Task: estimate the r²SCAN+rVV10 result for Bi6CoIr [C2/m].
Answer: density of states at the Fermi level 0.045 per eV per atom